OFR2 gives the Sb_P defect in Y₈As₄P₃S (R3̄m) (on 1 of 6 sublattice sites) (remark: doubtful: it includes the strain energy of another functional's geometry) a substitution energy of 1.40 eV.